According to HISS, the As$_\text{N}$–N$_\text{i}$ pair in GaN (total spin moment of 0 μB in the +3 charge state and 1 μB in the +2 charge state) (remark: it has rearranged away from the named sites; one charge is never the lowest (negative U); such values missed their lab check) has an E(q = +3, R$_{eq}$ of q = +2) − E(q = +3, R$_{eq}$ of q = +3) of 1.92 eV.